Simulation summary

rev-vdW-DF2 run on bare Si(001) slab with the (2×1) reconstruction, band of the bend of SiH bonded to three Si (the higher in wavenumber of 2 such; one mode per cell) at the reacting site after the step BH3(g) → BH2* + H* (at the two atoms of one dimer (bare Si and bare Si)), 2.4 nm² cell (remark: the product may have lower forms) finished: harmonic vibrational frequency = 594 1/cm
DFT-r2SCAN run on α-quartz silica, hafnium-carbon pair (Hf_Si–C_Si), charge 0, C1 symmetry, local vibrational mode: the 3rd highest of 5, in a phonon gap (remark: its lab check passed, but had no case like this; the structure may be metastable in r2SCAN) finished: harmonic frequency = 964 1/cm, harmonic LVM frequency (defect carbon as ¹³C instead of ¹²C) = 950 1/cm
DFT-r2SCAN run on β-Si3N4 (P63/m), Ge on Si's site next to interstitial H, charge -1, Cs symmetry, local vibrational mode: the highest of 2, mainly a stretch of N-H finished: harmonic frequency = 3537 1/cm, harmonic vibrational frequency of the deuterated defect (H → D) = 2582 1/cm, harmonic wavenumber after ¹⁴N → ¹⁵N isotope substitution at an N site 1.01 Å from the defect H atom = 3530 1/cm